First-principles data

At the PBEsol against the same mixture relaxed again level, C15 LaPt2 (space group Fd-3m) (compare: mixture) shows an energy in PBEsol above the mixture of its competing phases of -31 meV per atom.

At the PBEsol against the same mixture relaxed again level, monoclinic Sc$_{3}$RhC$_{4}$ (space group C2/m) (compare: mixture) shows an energy in PBEsol above the mixture of its competing phases of -59 meV per atom.

According to PBEsol against the same mixture relaxed again, hexagonal TiCrAs (space group P$\bar{6}$2m) (compare: mixture) has an energy in PBEsol above the mixture of its competing phases of -2 meV per atom.

At the PBEsol against the same mixture relaxed again level, tetragonal CaAg$_{2}$Ge$_{2}$ (space group I4/mmm) (compare: mixture) shows an energy in PBEsol above the mixture of its competing phases of -37 meV per atom.

At the PBEsol against the same mixture relaxed again level, tetragonal Ga$_{2}$GeSe (space group I$\bar{4}$2d) (compare: mixture) shows an energy in PBEsol above the mixture of its competing phases of 13 meV per atom.

At the PBEsol against the same mixture relaxed again level, rhombohedral Na$_{6}$Ag$_{7}$ (space group R$\bar{3}$m) (compare: mixture) shows an energy in PBEsol above the mixture of its competing phases of 16 meV per atom.

At the PBEsol against the same mixture relaxed again level, monoclinic Zr$_{4}$N$_{3}$ (space group C2/m) (compare: mixture) shows an energy in PBEsol above the mixture of its competing phases of -20 meV per atom.

At the PBEsol against the same mixture relaxed again level, CaCuBi (space group P63/mmc) (compare: mixture) shows an energy in PBEsol above the mixture of its competing phases of 44 meV per atom.